First-principles data

## intermetallic Mg$_3$Ag$_7$In$_2$ (I4/mmm, tetragonal)
DFT (r2SCAN) results
cell volume per atom: 18 Å³/atom

## ordered CdSe$_{0.8}$S$_{0.2}$ (Cmc2$_1$, orthorhombic)
r2SCAN+rVV10 results
cell volume per atom: 28 Å³/atom